SevenNet-l3i5 (machine-learned potential) predicts that Pb2SnMgTe4 [C2/m] has a formation energy of -0.47 eV atom⁻¹.
r²SCAN+rVV10 predicts that tetragonal AlAu2GaSr [I-4m2] (remark: doubtful: it includes the strain energy of another functional's geometry) has a formation energy of -0.65 eV atom⁻¹.
r²SCAN+SOC gives tetragonal Al5CuTi4 [P4/mmm] a formation energy of -0.42 eV atom⁻¹.
PBEsol predicts that rhombohedral Co3IrTaTi [R3m] has a formation energy of -0.36 eV atom⁻¹.
PBEsol predicts that tetragonal Br4Cs2I2W [I4/mmm] has a formation energy of -1.12 eV atom⁻¹.
PBEsol predicts that cubic AsCoNi [F-43m] has a formation energy of -0.22 eV atom⁻¹.
PBEsol predicts that trigonal Ac2F2SeTe [P-3m1] has a formation energy of -2.95 eV atom⁻¹.
RPA@r²SCAN predicts that rhombohedral AsCsNa2 [R3m] has a formation energy of -0.48 eV atom⁻¹.